- Cs1 Gd1 S1 Se1 [P2/m, #10]: LDA net magnetic moment μ 1.75 μ_B/atom
- ordered CdTe0.75Se0.25 [P-43m, #215], biaxial ε∥ = -0.8%, (001) plane: B3LYP calculated Eg 1.66 eV